Calculated properties

crystal; space group; case; method; result
orthorhombic YF3; Pnma; Sn on Y's site; DFT-HSE06; "distance from the Sn atom to its nearest neighbour, F (charge -3) 2.22 Å; displacement of the Sn atom from the lattice site (charge -3) 0.49 Å"
fluorite calcium difluoride; -; calcium-site tin; DD-RSH-CAM; "distance from the Sn atom to its nearest neighbour, F (charge -4) 2.38 Å; displacement of the Sn atom from the lattice site (charge -4) 0.81 Å"